Relaxed structures from a DFT study of N on O's site near the interface of Al2O3 on Al0.25Ga0.75N(0001)

They can include metastable forms and reference structures, such as a clean host or a free molecule. Learned potentials proposed many of the starting structures, and made any amorphous part.

A periodic cell (Al71Ga56H4N76O78, charge +2, net moment 1 μB), relaxed in HSE06:
285
Lattice="11.4785 0 0 -0.4415 11.47 0 -0.3357 -0.4538 23.5157" pbc="T T T"
N 3.475 0.863 0.021
N 5.554 3.16 0.046
N 0.766 10.06 0.048
N 2.505 3.976 0.139
N 10.932 4.771 0.148
N 7.817 5.474 0.076
N 0.336 1.662 0.209
N 8.702 2.385 0.181
N 4.685 6.268 0.181
N 6.89 8.574 0.192
N 6.514 0.147 0.329
N 1.71 7.059 0.289
N 10.006 7.834 0.323
N 3.924 9.313 0.255
N 9.09 10.895 0.309
Al 5.154 1.438 0.74
Ga 2.162 2.154 0.736
Ga 7.324 3.699 0.711
Ga 10.459 2.981 0.778
Ga 4.298 4.451 0.772
Ga 1.205 5.237 0.829
Ga 9.547 5.985 0.823
Ga 6.504 6.746 0.78
Al 3.466 7.552 0.843
Ga 2.542 10.603 0.761
Ga 10.927 11.32 0.8
Al 8.263 0.697 0.889
Ga 0.327 8.325 0.853
Ga 8.633 9.077 0.906
Al 5.64 9.82 0.87
N 5.151 1.38 2.679
N 2.133 2.152 2.707
N 10.498 2.954 2.722
N 7.377 3.712 2.698
N 4.295 4.476 2.729
N 6.499 6.781 2.736
N 3.378 7.543 2.732
N 2.527 10.651 2.718
N 10.927 11.353 2.744
N 8.226 0.664 2.764
N 1.22 5.286 2.774
N 9.591 6 2.77
N 0.37 8.29 2.792
N 8.703 9.074 2.818
N 5.638 9.874 2.753
Al 6.485 0.167 3.335
Al 3.422 0.914 3.335
Ga 5.617 3.181 3.322
Ga 2.531 3.959 3.348
Ga 3.845 9.348 3.341
Ga 0.347 1.678 3.357
Ga 8.717 2.459 3.355
Ga 10.929 4.732 3.388
Ga 7.811 5.49 3.36
Ga 4.731 6.269 3.353
Al 1.663 7.031 3.376
Ga 10.048 7.793 3.387
Ga 6.932 8.561 3.404
Ga 0.786 10.098 3.393
Ga 9.146 10.871 3.393
N 6.511 0.167 5.235
N 3.39 0.886 5.254
N 0.301 1.709 5.318
N 8.773 2.465 5.315
N 5.633 3.207 5.282
N 2.53 3.966 5.303
N 10.914 4.697 5.349
N 7.802 5.534 5.315
N 4.778 6.303 5.314
N 1.65 7.025 5.277
N 10.024 7.826 5.341
N 3.823 9.373 5.296
N 0.81 10.113 5.341
N 9.164 10.824 5.347
N 6.978 8.548 5.358
Ga 8.278 0.669 5.907
Ga 5.166 1.419 5.879
Ga 2.084 2.183 5.938
Al 10.494 2.948 5.944
Ga 7.408 3.724 5.906
Ga 4.304 4.495 5.885
Ga 1.209 5.245 5.946
Ga 9.595 6.016 5.922
Al 6.517 6.791 5.899
Ga 3.412 7.57 5.909
Ga 0.336 8.316 5.934
Al 8.725 9.073 5.929
Ga 5.619 9.855 5.89
Al 2.537 10.619 5.91
Ga 11.38 -0.093 5.954
N 5.163 1.44 7.832
N 4.259 4.485 7.836
N 6.524 6.792 7.792
N 8.749 9.09 7.838
N 5.577 9.865 7.841
N 2.558 10.601 7.815
N -0.058 -0.058 7.92
N 8.287 0.699 7.868
N 2.054 2.227 7.93
N 10.499 2.901 7.866
N 7.443 3.699 7.865
N 1.241 5.225 7.931
N 9.619 6.009 7.874
N 3.417 7.612 7.874
N 0.346 8.309 7.894
Al 8.747 2.439 8.444
Ga 5.634 3.23 8.403
Ga 4.747 6.289 8.391
Ga 6.945 8.604 8.402
Al 3.85 9.374 8.438
Ga 6.505 0.181 8.455
Ga 3.402 0.917 8.468
Al 0.327 1.682 8.528
Al 2.556 3.976 8.474
Ga 10.908 4.714 8.506
Ga 7.841 5.521 8.453
Ga 1.665 7.041 8.512
Ga 10.062 7.788 8.502
Ga 0.806 10.089 8.521
Ga 9.194 10.889 8.48
N 8.777 2.454 10.334
N 5.63 3.269 10.345
N 4.752 6.269 10.321
N 6.915 8.677 10.347
N 3.852 9.416 10.341
N 6.474 0.192 10.41
N 3.396 0.894 10.444
N 2.63 3.997 10.409
N 7.816 5.551 10.417
N 9.223 10.886 10.444
N 0.313 1.674 10.506
N 10.872 4.698 10.493
N 1.681 7.021 10.519
N 10.074 7.769 10.477
N 0.856 10.044 10.506
Ga 7.43 3.722 10.885
Al 4.392 4.537 10.928
Ga 6.481 6.858 10.925
Ga 3.491 7.606 10.922
Ga 8.716 9.105 10.905
Al 5.593 9.912 10.933
Ga 8.273 0.678 11.049
Ga 5.165 1.505 10.952
Ga 2.112 2.216 10.989
Al 10.447 2.924 11.024
Ga 1.209 5.205 10.965
Al 2.564 10.612 11.068
Ga -0.047 -0.193 11.162
Ga 9.541 6.017 11.164
Ga 0.355 8.263 11.169
H 8.215 0.662 12.588
O 7.445 3.475 12.744
O 4.747 4.692 12.706
O 6.486 7.303 12.726
O 3.872 7.516 12.743
O 5.349 9.947 12.685
O 4.889 1.992 12.799
O 1.028 5.016 12.839
O 8.894 8.985 12.756
O 10.436 2.967 12.854
O 2.606 10.844 12.861
O 1.998 2.417 12.957
O 9.017 6.174 13.037
O -0.196 10.651 13.044
O 0.229 7.934 13.164
Al 0.597 3.407 13.549
Al 8.024 7.652 13.514
Al 5.824 3.378 13.6
Al 4.01 6.01 13.626
Al 5.261 8.384 13.653
Al 10.372 9.17 13.743
Al 8.812 2.964 13.835
Al 4.221 10.864 13.752
Al 3.487 2.171 13.896
Al 0.954 6.429 13.959
Al 1.689 -0.261 14.173
O 8.826 1.322 14.57
O 2.579 6.139 14.667
O 5.686 0.425 14.766
Al 9.367 5.928 14.812
O 6.847 8.531 14.764
O 4.132 9.387 14.779
O 3.27 0.723 14.899
O 4.371 3.412 14.867
O 5.024 6.621 14.941
O 0.529 0.809 15.041
O 6.989 2.96 15.028
O -0.291 5.833 14.998
O 9.348 7.774 14.994
O 9.362 4.092 15.121
O 9.587 10.199 15.061
Al 10.253 0.458 15.204
O 0.65 3.345 15.294
Al 7.203 1.049 15.384
O 7.566 5.826 15.569
O 1.41 10.012 15.557
Al 8.092 9.45 15.77
Al 10.943 4.477 16.129
Al 6.502 7.202 16.053
Al 3.107 9.628 16.149
Al 3.693 6.517 16.233
Al 4.638 0.836 16.305
Al 7.5 4.158 16.281
O 7.397 10.977 16.334
Al 0.576 1.928 16.559
Al 4.407 3.77 16.627
O 10.35 1.282 16.739
O 1.258 7.658 16.729
N 2.564 7.909 16.684
O 6.277 1.35 16.955
O 9.809 5.806 17.02
O 7.81 8.17 17.029
Al 0.584 9.319 16.955
O 3.835 2.215 17.161
O 3.356 5.07 17.221
O 5.151 7.343 17.203
Al 9.446 7.522 17.204
O 3.841 10.799 17.227
O 5.971 4.332 17.287
O 10.442 8.973 17.424
O -0.188 3.429 17.53
O 8.575 3.704 17.648
Al 7.221 0.226 17.86
Al 9.631 2.333 17.949
O 1.469 1.286 17.994
O 1.517 9.801 18.386
O 8.495 1.097 18.613
Al 9.066 5.183 18.66
Al 3.281 2.211 18.85
Al 5.001 7.521 18.936
O 9.646 7.205 19.046
O 5.835 10.707 18.982
Al 5.851 4.514 19.143
Al 4.024 10.548 19.145
Al 1.483 -0.076 19.167
O 2.09 3.572 19.157
Al 2.876 5.199 19.223
O 3.693 8.709 19.195
Al 0.271 3.373 19.341
O 1.598 6.516 19.285
Al 10.13 9.209 19.264
O 8.564 10.088 19.293
O -0.678 10.91 19.3
O 4.582 5.868 19.396
O 3.349 0.501 19.485
O 10.553 2.064 19.47
O 4.772 3.136 19.546
O 10.643 4.858 19.502
Al 1.925 8.323 19.523
Al 9.802 0.405 19.613
O 7.514 5.074 19.596
Al -0.215 6.573 19.786
O 6.423 8.026 19.772
Al 6.982 9.636 19.755
O 0.128 8.412 19.985
O 1.581 -0.376 21.05
O 6.695 1.988 21.237
O 0.526 3.519 21.213
O 2.971 5.018 21.172
O 3.967 10.497 21.161
O 9.246 0.536 21.318
O 2.052 8.535 21.336
O 3.371 2.182 21.429
O 5.76 4.644 21.402
Al 5.2 2.816 21.466
O 8.919 3.753 21.491
O 10.771 6.259 21.505
O 9.922 9.162 21.501
O 7.126 9.679 21.516
Al 3.18 0.347 21.562
Al 7.555 5.016 21.567
O 7.95 6.822 21.602
O 4.787 7.537 21.588
Al 0.499 9.488 21.643
Al 8.298 2.034 21.816
Al 2.21 3.533 21.786
Al 10.575 4.431 21.774
Al 4.418 5.787 21.815
Al 6.568 7.975 21.768
Al 3.659 8.907 21.91
Al 9.557 7.431 22.02
Al 8.668 10.38 22.009
H -0.009 1.192 22.706
H 6.208 -0.331 22.821
H 1.348 6.618 22.786

A periodic cell (Al71Ga56H4N76O78, charge +1), relaxed in HSE06:
285
Lattice="11.4785 0 0 -0.4415 11.47 0 -0.3357 -0.4538 23.5157" pbc="T T T"
N 3.468 0.861 0.017
N 5.548 3.156 0.048
N 2.502 3.974 0.133
N 10.925 4.769 0.138
N 7.813 5.473 0.078
N 0.768 10.059 0.052
N 0.332 1.66 0.209
N 8.698 2.381 0.179
N 4.681 6.268 0.171
N 6.887 8.576 0.19
N 3.915 9.309 0.246
N 6.509 0.146 0.328
N 1.705 7.057 0.288
N 10.002 7.828 0.338
N 9.083 10.896 0.324
Al 5.146 1.436 0.736
Ga 2.16 2.153 0.73
Ga 7.319 3.698 0.704
Ga 10.455 2.981 0.771
Ga 4.295 4.452 0.763
Ga 1.199 5.234 0.819
Ga 9.544 5.98 0.821
Ga 6.499 6.746 0.773
Al 3.463 7.55 0.837
Ga 2.538 10.601 0.756
Ga 10.927 11.316 0.801
Al 8.257 0.697 0.892
Ga 0.325 8.327 0.855
Ga 8.63 9.075 0.91
Al 5.631 9.819 0.861
N 5.15 1.382 2.68
N 2.133 2.155 2.707
N 10.498 2.956 2.721
N 7.377 3.714 2.699
N 4.295 4.48 2.726
N 6.499 6.785 2.735
N 3.379 7.545 2.73
N 2.527 10.654 2.72
N 10.927 11.356 2.748
N 8.224 0.668 2.769
N 1.219 5.289 2.769
N 9.592 6 2.772
N 0.37 8.293 2.797
N 8.703 9.077 2.825
N 5.636 9.877 2.75
Al 6.483 0.17 3.337
Al 3.421 0.917 3.336
Ga 5.617 3.184 3.321
Ga 2.531 3.963 3.346
Ga 3.844 9.351 3.342
Ga 0.348 1.682 3.358
Ga 8.717 2.463 3.357
Ga 10.931 4.734 3.389
Ga 7.811 5.493 3.359
Ga 4.731 6.272 3.352
Al 1.663 7.033 3.374
Ga 10.049 7.794 3.388
Ga 6.93 8.565 3.404
Ga 0.787 10.102 3.396
Ga 9.147 10.875 3.396
N 6.515 0.173 5.24
N 3.392 0.893 5.258
N 0.304 1.716 5.322
N 8.779 2.471 5.319
N 5.637 3.213 5.283
N 2.533 3.973 5.302
N 7.807 5.54 5.317
N 4.782 6.309 5.314
N 1.654 7.033 5.277
N 10.028 7.832 5.343
N 3.826 9.381 5.298
N 0.814 10.121 5.346
N 10.919 4.703 5.351
N 6.981 8.555 5.36
N 9.168 10.831 5.352
Ga 8.283 0.676 5.915
Ga 5.168 1.425 5.884
Ga 2.088 2.193 5.946
Ga 7.413 3.73 5.91
Ga 4.308 4.502 5.889
Ga 9.601 6.022 5.93
Al 6.522 6.798 5.902
Ga 3.416 7.577 5.913
Ga 0.341 8.324 5.94
Al 8.73 9.08 5.933
Ga 5.622 9.862 5.898
Al 2.54 10.628 5.918
Ga 11.384 -0.085 5.963
Al 10.5 2.956 5.952
Ga 1.215 5.253 5.951
N 5.167 1.449 7.837
N 4.267 4.495 7.839
N 6.533 6.8 7.793
N 8.759 9.099 7.842
N 2.563 10.614 7.825
N -0.051 -0.046 7.93
N 8.296 0.709 7.879
N 2.059 2.243 7.936
N 10.509 2.915 7.873
N 7.452 3.705 7.867
N 1.252 5.24 7.931
N 9.631 6.017 7.882
N 3.425 7.625 7.874
N 0.353 8.323 7.897
N 5.585 9.875 7.85
Ga 5.642 3.239 8.409
Ga 4.755 6.301 8.397
Ga 6.957 8.611 8.408
Ga 6.51 0.194 8.466
Ga 3.403 0.933 8.484
Al 0.335 1.695 8.545
Al 8.76 2.452 8.456
Al 2.563 3.993 8.49
Ga 10.927 4.728 8.527
Ga 7.851 5.528 8.459
Ga 1.673 7.056 8.524
Ga 10.074 7.797 8.517
Al 3.855 9.384 8.45
Ga 0.811 10.098 8.542
Ga 9.203 10.896 8.494
N 8.799 2.472 10.345
N 5.644 3.279 10.347
N 4.766 6.284 10.323
N 6.933 8.684 10.35
N 6.481 0.206 10.422
N 2.644 4.024 10.417
N 7.83 5.556 10.418
N 3.86 9.43 10.352
N 3.393 0.918 10.457
N 0.319 1.69 10.518
N 10.904 4.719 10.512
N 1.694 7.054 10.51
N 10.088 7.779 10.487
N 0.863 10.058 10.524
N 9.234 10.893 10.457
Ga 7.441 3.73 10.901
Al 4.408 4.552 10.935
Ga 6.497 6.864 10.934
Ga 3.499 7.615 10.942
Ga 8.732 9.11 10.928
Al 5.609 9.916 10.932
Ga 5.163 1.522 10.968
Ga 2.11 2.253 11.023
Ga 1.241 5.254 11.025
Ga 8.287 0.693 11.052
Al 10.471 2.951 11.051
Al 2.571 10.632 11.084
Ga -0.036 -0.175 11.189
Ga 9.558 6.024 11.173
Ga 0.368 8.271 11.215
H 8.243 0.686 12.59
O 4.803 4.704 12.7
O 6.509 7.303 12.73
O 5.384 9.923 12.679
O 4.871 2.019 12.806
O 7.452 3.454 12.756
O 3.869 7.486 12.759
O 8.921 8.973 12.778
O 10.453 3.041 12.877
O 1.129 5.156 12.876
O 2.633 10.871 12.875
O 1.978 2.515 12.967
O 8.988 6.152 13.023
O -0.195 10.693 13.062
O 0.233 7.982 13.183
Al 8.045 7.644 13.537
Al 5.826 3.38 13.612
Al 0.607 3.591 13.597
Al 4.038 5.977 13.656
Al 5.272 8.346 13.665
Al 4.254 10.838 13.727
Al 8.827 2.926 13.826
Al 10.402 9.195 13.758
Al 3.461 2.234 13.903
Al 1.707 -0.217 14.226
Al 1.013 6.579 14.215
O 8.804 1.296 14.58
O 2.662 6.011 14.728
O 5.652 0.425 14.761
O -0.33 5.624 14.84
Al 9.359 5.851 14.772
O 6.875 8.531 14.767
O 4.173 9.377 14.752
O 3.218 0.817 14.918
O 4.364 3.468 14.865
O 5.039 6.684 14.943
O 6.946 2.937 15.044
O 9.401 7.687 15.021
O 0.491 0.786 15.083
O 9.547 10.171 15.08
Al 10.229 0.433 15.243
O 9.289 4.028 15.158
O 0.66 3.312 15.332
Al 7.161 1.06 15.395
O 7.558 5.817 15.579
O 1.483 10.081 15.566
Al 8.039 9.482 15.795
O 1.091 7.567 15.895
Al 10.916 4.424 16.136
Al 6.491 7.199 16.06
Al 3.127 9.534 16.108
Al 4.575 0.823 16.298
Al 7.502 4.142 16.28
Al 3.613 6.576 16.254
O 7.36 10.998 16.353
Al 0.559 1.899 16.575
Al 4.389 3.794 16.631
N 2.37 7.886 16.66
O 10.314 1.272 16.772
Al 0.782 9.065 16.86
O 6.221 1.342 16.964
O 9.863 5.761 16.973
Al 9.505 7.494 17.045
O 7.843 8.17 17.02
O 3.816 2.233 17.158
O 5.12 7.378 17.208
O 3.832 10.748 17.2
O 5.964 4.337 17.289
O 3.355 5.094 17.267
O 10.591 8.865 17.369
O -0.215 3.402 17.553
O 8.556 3.715 17.676
Al 7.177 0.243 17.878
O 1.47 1.298 18.021
Al 9.606 2.338 17.978
O 1.495 9.762 18.393
O 8.463 1.09 18.638
Al 9.067 5.23 18.653
Al 3.249 2.198 18.84
Al 4.993 7.514 18.947
O 9.636 7.141 18.97
O 5.83 10.678 18.985
Al 1.476 -0.115 19.132
Al 5.845 4.509 19.139
Al 10.177 9.204 19.121
Al 4.009 10.521 19.116
O 2.076 3.57 19.171
Al 2.859 5.201 19.189
O 3.69 8.693 19.204
O 8.59 10.043 19.25
O 1.554 6.498 19.259
O -0.687 10.904 19.263
Al 0.258 3.349 19.351
O 4.577 5.865 19.421
O 3.352 0.481 19.468
O 10.53 2.047 19.492
O 4.765 3.127 19.548
O 10.62 4.83 19.533
Al 1.908 8.304 19.48
Al 9.793 0.382 19.604
O 7.503 5.08 19.603
Al 7.006 9.609 19.73
Al -0.245 6.561 19.776
O 6.425 8.007 19.772
O 0.084 8.393 19.979
O 1.564 -0.39 21.035
O 6.682 1.963 21.244
O 0.515 3.496 21.223
O 2.953 5.021 21.169
O 3.952 10.487 21.165
O 9.237 0.514 21.314
O 2.027 8.515 21.314
O 3.359 2.17 21.424
Al 5.189 2.804 21.447
O 5.755 4.63 21.41
Al 3.165 0.332 21.543
O 8.901 3.74 21.497
O 10.755 6.257 21.505
O 7.148 9.667 21.496
Al 7.549 5.014 21.557
O 7.952 6.821 21.61
O 4.784 7.536 21.589
O 9.943 9.163 21.574
Al 0.468 9.473 21.625
Al 10.56 4.426 21.748
Al 8.29 2.018 21.808
Al 2.203 3.529 21.772
Al 4.412 5.782 21.792
Al 6.566 7.974 21.759
Al 3.633 8.895 21.891
Al 9.558 7.436 22.033
Al 8.677 10.367 22.021
H -0.01 1.19 22.706
H 6.202 -0.327 22.82
H 1.343 6.621 22.785

A periodic cell (Al71Ga56H4N76O78, net moment 1 μB), relaxed in HSE06:
285
Lattice="11.4785 0 0 -0.4415 11.47 0 -0.3357 -0.4538 23.5157" pbc="T T T"
N 3.49 0.882 0.02
N 5.575 3.177 0.05
N 2.527 3.996 0.122
N 10.948 4.792 0.121
N 7.84 5.492 0.076
N 0.799 10.089 0.071
N 0.355 1.68 0.208
N 8.721 2.396 0.161
N 4.708 6.288 0.211
N 6.917 8.589 0.193
N 6.533 0.161 0.326
N 1.733 7.079 0.286
N 10.039 7.84 0.327
N 3.945 9.328 0.265
N 9.113 10.917 0.335
Al 5.172 1.456 0.733
Ga 2.181 2.176 0.727
Ga 7.346 3.716 0.693
Ga 10.474 3.003 0.756
Ga 4.316 4.462 0.771
Ga 1.22 5.251 0.807
Ga 9.569 5.997 0.811
Ga 6.535 6.76 0.785
Ga 2.563 10.623 0.766
Ga 10.954 11.337 0.813
Al 8.281 0.715 0.887
Al 3.484 7.57 0.854
Ga 0.352 8.349 0.856
Ga 8.665 9.088 0.901
Al 5.663 9.833 0.869
N 5.167 1.392 2.678
N 2.15 2.167 2.704
N 10.511 2.968 2.71
N 7.393 3.724 2.693
N 4.31 4.488 2.731
N 6.518 6.796 2.741
N 3.394 7.558 2.74
N 2.547 10.667 2.726
N 8.237 0.68 2.765
N 1.235 5.3 2.761
N 9.607 6.011 2.767
N 0.389 8.305 2.797
N 8.721 9.087 2.818
N 5.656 9.889 2.754
N 10.944 11.369 2.756
Al 6.498 0.182 3.341
Al 3.439 0.93 3.339
Ga 5.634 3.192 3.322
Ga 2.545 3.974 3.347
Ga 3.864 9.364 3.35
Ga 0.361 1.696 3.356
Ga 8.731 2.474 3.355
Ga 10.946 4.745 3.381
Ga 7.827 5.5 3.359
Ga 4.748 6.281 3.355
Al 1.678 7.042 3.377
Ga 10.065 7.803 3.384
Ga 6.949 8.576 3.408
Ga 0.805 10.114 3.4
Ga 9.159 10.887 3.394
N 6.519 0.178 5.242
N 3.402 0.896 5.257
N 0.311 1.721 5.315
N 8.781 2.475 5.315
N 5.642 3.213 5.281
N 2.542 3.975 5.3
N 10.925 4.705 5.342
N 7.809 5.543 5.314
N 4.792 6.313 5.313
N 1.663 7.033 5.277
N 10.034 7.836 5.335
N 3.837 9.385 5.301
N 0.823 10.125 5.346
N 9.171 10.837 5.347
N 6.986 8.56 5.359
Ga 8.284 0.679 5.923
Ga 5.174 1.429 5.9
Ga 2.095 2.191 5.945
Al 10.502 2.957 5.946
Ga 7.413 3.732 5.917
Ga 4.318 4.505 5.892
Ga 9.603 6.024 5.921
Al 6.528 6.804 5.911
Ga 3.427 7.58 5.916
Ga 0.346 8.325 5.936
Al 8.733 9.084 5.93
Ga 5.63 9.867 5.913
Al 2.55 10.63 5.924
Ga 11.388 -0.082 5.961
Ga 1.221 5.252 5.95
N 4.27 4.496 7.834
N 6.533 6.806 7.799
N 8.754 9.098 7.826
N 2.568 10.607 7.825
N -0.056 -0.05 7.919
N 8.285 0.706 7.882
N 5.161 1.447 7.853
N 2.059 2.228 7.924
N 10.499 2.905 7.858
N 7.437 3.701 7.871
N 1.252 5.226 7.928
N 9.619 6.011 7.863
N 3.433 7.621 7.87
N 0.35 8.314 7.886
N 5.586 9.876 7.861
Ga 5.627 3.237 8.44
Ga 4.758 6.298 8.417
Ga 6.962 8.619 8.435
Ga 6.502 0.193 8.498
Ga 3.397 0.922 8.507
Al 0.331 1.691 8.54
Al 8.749 2.45 8.457
Al 2.573 3.971 8.481
Ga 10.908 4.719 8.504
Ga 7.842 5.524 8.466
Ga 1.68 7.052 8.508
Ga 10.059 7.793 8.502
Al 3.858 9.377 8.467
Ga 0.811 10.094 8.532
Ga 9.195 10.887 8.495
N 8.777 2.472 10.341
N 4.77 6.28 10.339
N 5.605 3.275 10.378
N 2.653 3.982 10.394
N 7.813 5.54 10.414
N 10.064 7.761 10.449
N 6.941 8.701 10.369
N 3.856 9.413 10.364
N 9.216 10.885 10.441
N 6.463 0.208 10.459
N 3.371 0.892 10.477
N 0.306 1.685 10.492
N 10.876 4.7 10.475
N 1.696 7.026 10.483
N 0.853 10.044 10.496
Ga 7.407 3.719 10.915
Ga 1.233 5.199 10.895
Ga 5.128 1.515 11.021
Al 10.458 2.934 11.039
Al 4.384 4.564 10.994
Ga 6.507 6.87 10.956
Ga 3.497 7.598 10.975
Ga 8.75 9.109 10.993
Al 5.596 9.91 10.983
Ga 8.283 0.69 11.052
Ga 2.088 2.229 11.06
Ga 0.342 8.256 11.141
Al 2.556 10.601 11.104
Ga -0.058 -0.181 11.171
Ga 9.54 6.013 11.169
H 8.321 0.716 12.592
O 7.343 3.379 12.749
O 1.143 4.981 12.728
O 6.609 7.354 12.719
O 5.334 9.911 12.723
O 4.751 2.023 12.841
O 4.727 4.763 12.764
O 3.873 7.482 12.781
O 9.081 8.96 12.814
O 10.408 2.976 12.866
O 2.594 10.789 12.9
O 1.889 2.418 12.989
O 9.011 6.116 13.005
O 0.243 7.876 13.043
O -0.241 10.74 12.975
Al 5.7 3.387 13.628
Al 8.167 7.653 13.553
Al 0.52 3.536 13.659
Al 5.333 8.296 13.691
Al 8.759 2.858 13.754
Al 3.991 6.048 13.813
Al 0.835 6.371 13.786
Al 4.169 10.743 13.83
Al 10.583 9.203 13.937
Al 3.343 2.15 13.979
Al 1.14 11.162 14.17
O 8.703 1.284 14.62
O -0.363 5.393 14.629
O 2.401 6.155 14.669
O 6.979 8.563 14.748
O 5.559 0.407 14.812
Al 9.334 5.717 14.795
O 4.17 3.504 14.856
O 5.118 6.786 14.91
O 4.267 9.317 14.864
O 3.116 0.675 14.985
O 9.59 7.608 14.99
O 0.445 0.799 15.061
O 6.719 2.916 15.076
O 9.053 3.959 15.058
O 0.718 9.665 15.101
O 9.478 10.197 15.1
Al 10.173 0.443 15.253
Al 7.062 1.085 15.432
O 0.81 3.336 15.396
O 7.526 5.846 15.523
Al 8.019 9.538 15.836
Al 6.525 7.239 16.002
Al 7.52 4.137 16.187
Al -0.159 4.699 16.33
Al 4.536 0.755 16.353
O 7.276 11.004 16.403
Al 2.324 6.261 16.455
Al 0.542 1.912 16.562
Al 4.379 3.831 16.599
Al 4.082 9.053 16.56
N 2.495 8.103 16.677
O 10.309 1.251 16.788
O 9.727 5.691 16.829
Al 0.951 9.169 16.766
Al 9.639 7.471 16.916
O 6.175 1.344 17.028
O 0.741 6.006 16.979
O 7.991 8.173 16.978
O 3.828 2.243 17.145
O 5.95 4.404 17.236
O 5.354 7.961 17.227
O 3.29 5.061 17.31
O 10.787 8.788 17.305
O 3.987 10.68 17.308
O -0.227 3.372 17.559
O 8.5 3.688 17.672
Al 7.167 0.278 17.927
O 1.508 1.311 17.998
Al 9.615 2.363 17.959
O 1.562 9.805 18.373
Al 9.081 5.233 18.563
O 8.488 1.09 18.657
Al 3.264 2.228 18.819
O 9.731 7.115 18.868
Al 5.071 7.58 18.936
Al 10.271 9.193 18.992
Al 1.516 -0.087 19.117
Al 5.891 4.544 19.056
O 5.903 10.709 19.096
O 2.098 3.575 19.23
Al 2.935 5.203 19.25
O 3.732 8.725 19.23
O 8.679 10.009 19.234
Al 4.083 10.569 19.213
O -0.636 10.909 19.201
Al 0.269 3.352 19.341
O 4.655 5.919 19.303
O 1.705 6.563 19.374
O 3.392 0.522 19.482
O 10.553 2.046 19.496
O 4.781 3.196 19.534
O 10.641 4.831 19.498
Al 1.938 8.366 19.542
Al 9.841 0.378 19.577
O 7.53 5.113 19.58
Al -0.174 6.559 19.681
Al 7.1 9.606 19.74
O 6.481 8.017 19.823
O 0.119 8.417 19.961
O 1.58 -0.348 21.03
O 6.706 2.002 21.23
O 0.539 3.521 21.226
O 3.046 5.027 21.177
O 3.978 10.517 21.188
O 9.278 0.519 21.301
O 3.404 2.196 21.436
Al 5.218 2.855 21.425
O 5.787 4.677 21.429
O 2.046 8.591 21.354
O 8.927 3.761 21.484
Al 7.584 5.04 21.52
O 10.81 6.278 21.453
O 7.225 9.67 21.51
Al 3.181 0.369 21.551
O 8.01 6.837 21.612
O 4.81 7.555 21.606
O 10.018 9.189 21.627
Al 0.468 9.516 21.637
Al 10.586 4.459 21.717
Al 8.323 2.033 21.78
Al 2.234 3.547 21.751
Al 6.615 7.986 21.763
Al 4.462 5.808 21.858
Al 3.665 8.918 21.918
Al 9.624 7.449 22.014
Al 8.74 10.386 22.032
H 0.012 1.204 22.704
H 6.228 -0.314 22.818
H 1.367 6.649 22.783
